Computed values

We ran DD-PBE0 on HSE06 geometries on the Cr_{Si} defect in beta-Si3N4 in P63/m (charge +1, spin 1/2, about Cs symmetry, nucleus: N with 3 Si at 1.72 to 1.74 Å, 3.38 Å from the atom with the most spin, mean of 2 alike) and found that its isotropic ¹⁴N hfcc is -0.42 MHz, its ¹⁴N anisotropic hyperfine constant b (A∥ = a + 2b) is -0.43 MHz, its e²Qq/h (¹⁴N) is -2.17 MHz and its net unpaired spin inside the atomic Voronoi polyhedron is -0.009 electrons.